Simulation summary

Task: estimate the RPBE result for monoclinic HfZr₄O (C2/c).
Answer: ΔE_H (RPBE) -0.942 eV

Q: What does RPBE give for Ni3Sn2Sb (Cmcm) (remark: −0.06 eV and −0.45 eV on other faces)?
A: The ΔE_H (RPBE) is -0.38 eV.

Task: estimate the RPBE result for a (100) slab of cubic Ni₂AlO₄ (Fd3̄m).
Answer: ΔE_H (RPBE) -0.82 eV, ΔE_ads(OOH) at the RPBE level 4.124 eV and ΔE(*H) − ΔE(*OOH) (GGA-RPBE) -4.94 eV

Q: What does RPBE give for a (001) slab of orthorhombic ruthenium diboride (slab: large)?
A: The ΔE_H (RPBE) is -0.13 eV, the ΔE_N (RPBE) is -0.46 eV and the RPBE adsorption energy difference E_ads(H) − E_ads(N) is 0.328 eV.

Q: What does RPBE give for a (010) slab of monoclinic ZnBeGe₂N₄ (Pc)?
A: The ΔE_H (RPBE) is -1.44 eV.

Q: What does RPBE give for a (001) slab of orthorhombic Sc₃Mg₄Al (Immm)?
A: The ΔE_H (RPBE) is -0.93 eV.

Q: What does RPBE give for a (100) slab of luzonite-type In₃GaAs₄ (P4̄3m) (remark: relaxed again to a volume 9% larger than its try's)?
A: The ΔE_H (RPBE) is 0.45 eV.

Q: What does RPBE give for a (001) slab of monoclinic ScMg₅Pd₆ (P2/m)?
A: The ΔE_H (RPBE) is -0.20 eV.

Q: What does RPBE give for a (001) slab of tetragonal SiAs₄Se₈ (P4̄)?
A: The ΔE_H (RPBE) is 0.88 eV.

Task: estimate the RPBE result for the (100) surface of Pt5P2 (C2/c).
Answer: ΔE_H (RPBE) -0.16 eV, ΔE_ads(CH₃) at the RPBE level 0.36 eV and ΔE(*H) − ΔE(*CH₃) (GGA-RPBE) -0.52 eV

Task: estimate the RPBE result for a (001) slab of tetragonal Ba₇Bi₃O₂ (I4/mmm).
Answer: ΔE_H (RPBE) -0.91 eV

Task: estimate the RPBE result for a (101̄0) slab of kotulskite (palladium monotelluride).
Answer: ΔE_H (RPBE) 0.34 eV